Calculated properties

When a (100)-oriented monoclinic RbCdInBi₂ surface (P2/m, No. 10) is calculated with r²SCAN+rVV10, the surface energy is 0.36 J/m2.
When a (130)-oriented orthorhombic FeIr₅ surface (Cmmm, No. 65) is calculated with r²SCAN, the surface energy is 2.89 J/m2.
When a (101̄1)-oriented rhombohedral Ti₄Mo₂Fe₇ surface (R3̄m, No. 166) is calculated with r²SCAN, the surface energy is 2.72 J/m2.
We ran r²SCAN on a (101̄4)-oriented rhombohedral CaBe₄SiP₂ surface (R3̄m, No. 166) and found that its surface energy is 0.56 J/m2.
When a (101̄0)-oriented hexagonal Y₂PtAs₂ surface (P6₃/mmc, No. 194) is calculated with r²SCAN, the surface energy is 1.28 J/m2.
We ran r²SCAN on a (011̄2)-oriented rhombohedral Sc₂Fe₉Ga₄Si₂ surface (R3̄m, No. 166) and found that its surface energy is 1.90 J/m2.
We ran r²SCAN+rVV10 on a (110)-oriented tetragonal Ca₂SnS₄ surface (I4̄, No. 82) (remark: perhaps lowered by a distortion) and found that its surface energy is 0.35 J/m2.
We ran r²SCAN on a (211̄)-oriented monoclinic PbSn₂ surface (C2/m, No. 12) and found that its surface energy is 0.54 J/m2.
We ran r²SCAN on the (001) surface of Cr3GaC (Cmcm) and found that its surface energy is 1.81 J/m2.
We ran r²SCAN+rVV10 on the (10-11) surface of GaSnSb (P63mc) and found that its surface energy is 0.68 J/m2.
When a (010)-oriented monoclinic LiBO₂ surface (Cc, No. 9) is calculated with r²SCAN, the surface energy is 0.83 J/m2.
We ran r²SCAN on a (151)-oriented orthorhombic Th₂Mn₂In surface (Cmmm, No. 65) (remark: perhaps lowered by a distortion) and found that its surface energy is 1.17 J/m2.
We ran r²SCAN on a (103)-oriented triclinic Be₄Ni₃Al₅O₁₆ surface (P1, No. 1) (remark: may be polar) and found that its surface energy is 2.02 J/m2.
When the (111) surface of ThMn4Al8 (I4/mmm) is calculated with r²SCAN, the surface energy is 1.53 J/m2.
We ran r²SCAN on a (212)-oriented triclinic BaLa₃Y₂ScHfO₁₂ surface (P1̄, No. 2) and found that its surface energy is 1.14 J/m2.
We ran r²SCAN on a (111)-oriented orthorhombic Nb₅V₂N₈ surface (Cmcm, No. 63) and found that its surface energy is 2.11 J/m2.